Computed values

compound, space group, case, theory, remark, result
LiMgPt4, P-6, "neutral Mg-on-Pt antisite (next to 2 Li, 2 Mg and 8 Pt), 36-atom cell", DFT-PBEsol, -, mean outward displacement of first-shell atoms from the defect site 0.018 Å; maximum atomic displacement in the host lattice 0.088 Å
CdHgS2, Pmn21, "(100) surface, 8.3 Å film", HSE06@PBE, -, E_vac − E_VBM 6.52 eV
MgCdS2, P3m1, "(11-20) surface, 8.2 Å film", DFT-HSE06, -, computed E_gap 3.50 eV
Sn2GeSeTe2 (11-20), #156, 8.5 Å thick layer, DFT (LDA), doubtful: it includes the strain energy of another functional's geometry, surface energy per unit area 0.37 J m-2